Calculated properties

Crystal	Symmetry	Theory	Al NQCC (absolute value) [MHz]	Position of the highest-frequency peak in the aluminum NQR spectrum [MHz]
Zr6Ga2Al	P-62m	r2SCAN meta-GGA	0.218	0.062